Sc₄Pd₂AuGa (101̄0) (space group R3̄m, No. 166), 6.7 Å film | r2SCAN meta-GGA | mean nearest-neighbor separation: 2.724 Å | film thickness (nucleus to nucleus): 5.437 Å | closest atom–atom distance: 2.547 Å
InSbS₃ (space group C2/m, No. 12), 2D sheet, 2 layers | HSE06+D3 | mean nearest-neighbor separation: 2.519 Å | out-of-plane distance between the outermost atoms: 16.08 Å | average interlayer spacing: 9.590 Å
Sn₄SbAs₂ (101) (space group I4̄2m, No. 121), 5.2 Å film | r2SCAN meta-GGA | mean nearest-neighbor separation: 2.709 Å | film thickness (nucleus to nucleus): 3.497 Å | closest atom–atom distance: 2.633 Å
IrCo₂Ni₂Al₅ (110) (space group P4mm, No. 99), 6.1 Å film | r2SCAN meta-GGA | mean nearest-neighbor separation: 2.454 Å | film thickness (nucleus to nucleus): 4.415 Å | closest atom–atom distance: 2.393 Å
ZrRhCuSi₂ (100) (space group I4̄m2, No. 119), 5.6 Å film | r2SCAN meta-GGA | mean nearest-neighbor separation: 2.425 Å | film thickness (nucleus to nucleus): 4.157 Å | closest atom–atom distance: 2.287 Å
HfZrV₂S₈ (space group C2/m, No. 12), 2D sheet, 1 layer | r2SCAN+D3(BJ) | mean nearest-neighbor separation: 2.428 Å | out-of-plane distance between the outermost atoms: 2.935 Å | lattice parameter a: 6.963 Å | length of lattice vector b: 12.03 Å
Co₃Si (110) (space group Cmcm, No. 63), 14.2 Å film | r2SCAN meta-GGA | mean nearest-neighbor separation: 2.317 Å | film thickness (nucleus to nucleus): 13.02 Å | closest atom–atom distance: 2.277 Å
MgPb₃S₂Se₂ (112̄0) (space group R3m, No. 160), 4.1 Å film | GGA-PBEsol | mean nearest-neighbor separation: 2.649 Å | film thickness (nucleus to nucleus): 2.067 Å | closest atom–atom distance: 2.487 Å
TiNb₂Mo₃ (010) (space group Cmm2, No. 35), 11.3 Å film | r2SCAN meta-GGA | mean nearest-neighbor separation: 2.692 Å | film thickness (nucleus to nucleus): 9.200 Å | closest atom–atom distance: 2.620 Å
epsilon1-Cu₃Ge (100), 6.2 Å film | r2SCAN meta-GGA | mean nearest-neighbor separation: 2.568 Å | film thickness (nucleus to nucleus): 4.470 Å | closest atom–atom distance: 2.528 Å
RhPd₄Zn₅ (101) (space group P4/mmm, No. 123), 5.9 Å film | r2SCAN meta-GGA | mean nearest-neighbor separation: 2.514 Å | film thickness (nucleus to nucleus): 5.396 Å | closest atom–atom distance: 2.462 Å
CuNi₃Sn₂Sb (010) (space group Cm, No. 8), 9.9 Å film | GGA-PBEsol | mean nearest-neighbor separation: 2.493 Å | film thickness (nucleus to nucleus): 8.345 Å | closest atom–atom distance: 2.425 Å
TaAgS₂ (101̄0) (space group P6₃/mmc, No. 194), 14.2 Å film | r2SCAN meta-GGA | mean nearest-neighbor separation: 2.420 Å | film thickness (nucleus to nucleus): 12.75 Å | closest atom–atom distance: 2.388 Å
InAl₂As₃ (010) (space group Cc, No. 9), 18.5 Å film | HSE06 hybrid DFT | mean nearest-neighbor separation: 2.476 Å | film thickness (nucleus to nucleus): 16.88 Å | closest atom–atom distance: 2.412 Å
PbSnTe₂ (space group Amm2, No. 38), 2D sheet, 3 layers | r2SCAN+rVV10 | mean nearest-neighbor separation: 2.952 Å | out-of-plane distance between the outermost atoms: 15.68 Å | average interlayer spacing: 6.320 Å
Ti6CoSe2 (space group P-62m), (10-10) surface, 17.8 Å film | r2SCAN meta-GGA | mean nearest-neighbor separation: 2.523 Å | film thickness (nucleus to nucleus): 16.35 Å | closest atom–atom distance: 2.305 Å
Ag₂CuPS₄ (100) (space group I4̄, No. 82), 5.5 Å film | r2SCAN meta-GGA | mean nearest-neighbor separation: 2.160 Å | film thickness (nucleus to nucleus): 6.009 Å | closest atom–atom distance: 1.995 Å
Hg₂Zn₃Se₃Te₂ (112̄0) (space group R3m, No. 160), 6.3 Å film | r2SCAN meta-GGA | mean nearest-neighbor separation: 2.521 Å | film thickness (nucleus to nucleus): 5.184 Å | closest atom–atom distance: 2.404 Å
PdPt₂NiGe₂ (112̄0) (space group P3m1, No. 156), 6.0 Å film | r2SCAN meta-GGA | mean nearest-neighbor separation: 2.407 Å | film thickness (nucleus to nucleus): 4.102 Å | closest atom–atom distance: 2.320 Å
Ag₂TeI₄ (101) (space group I4/m, No. 87), 11.0 Å film | HSE06 hybrid DFT | mean nearest-neighbor separation: 2.823 Å | film thickness (nucleus to nucleus): 9.561 Å | closest atom–atom distance: 2.744 Å
BaCa₂Br₆ (112̄0) (space group P3̄1m, No. 162), 11.0 Å film | HSE06 hybrid DFT | mean nearest-neighbor separation: 2.894 Å | film thickness (nucleus to nucleus): 10.18 Å | closest atom–atom distance: 2.799 Å
Y₂Co₃Ge (101̄0) (space group P6₃/mmc, No. 194), 4.5 Å film | r2SCAN meta-GGA | mean nearest-neighbor separation: 2.466 Å | film thickness (nucleus to nucleus): 3.396 Å | closest atom–atom distance: 2.206 Å
In₂SiS₂Se (space group P1̄, No. 2), 2D sheet, 1 layer | r2SCAN+rVV10 | mean nearest-neighbor separation: 2.394 Å | out-of-plane distance between the outermost atoms: 4.215 Å | lattice parameter a: 6.386 Å | length of lattice vector b: 8.355 Å
Mo₃Pt₂N (001) (space group P4₁32, No. 213), 3.4 Å film | r2SCAN meta-GGA | mean nearest-neighbor separation: 2.213 Å | film thickness (nucleus to nucleus): 2.538 Å | closest atom–atom distance: 1.969 Å
BaAg₂BiAs (100) (space group P4/nmm, No. 129), 4.7 Å film | GGA-PBEsol | mean nearest-neighbor separation: 2.750 Å | film thickness (nucleus to nucleus): 2.269 Å | closest atom–atom distance: 2.534 Å
Pd₂Au₄In₃, film, in (001) orientation,, about 8 Å thick (on the ordered crystal's own axes), with Ga for the outermost In | GGA-PBEsol | mean nearest-neighbor separation: 2.665 Å | out-of-plane distance between the outermost atoms: 6.908 Å | d_NN between a substituted site and the rest of the film: 2.529 Å
RhPt₂Ge₄ (010) (space group C2/m, No. 12), 8.4 Å film | r2SCAN meta-GGA | mean nearest-neighbor separation: 2.435 Å | film thickness (nucleus to nucleus): 6.840 Å | closest atom–atom distance: 2.377 Å
Mg2TaN3 (space group C2/c), (110) surface, 5.0 Å film | HSE06 hybrid DFT | mean nearest-neighbor separation: 1.956 Å | film thickness (nucleus to nucleus): 3.875 Å | closest atom–atom distance: 1.868 Å
TaWCo₄ (101̄0) (space group P3̄m1, No. 164), 8.1 Å film | GGA-PBEsol | mean nearest-neighbor separation: 2.378 Å | film thickness (nucleus to nucleus): 6.863 Å | closest atom–atom distance: 2.198 Å
PtNi₂Si₄ (112̄0) (space group R3̄m, No. 166), 5.5 Å film | r2SCAN meta-GGA | mean nearest-neighbor separation: 2.281 Å | film thickness (nucleus to nucleus): 3.762 Å | closest atom–atom distance: 2.234 Å
rock-salt KBr (space group Fm-3m), (001) surface, 16.4 Å film | HSE06 hybrid DFT | mean nearest-neighbor separation: 3.318 Å | film thickness (nucleus to nucleus): 13.39 Å | closest atom–atom distance: 3.295 Å
ScW (001) (space group P4/nmm, No. 129), 22.5 Å film | r2SCAN meta-GGA | mean nearest-neighbor separation: 2.781 Å | film thickness (nucleus to nucleus): 19.99 Å | closest atom–atom distance: 2.672 Å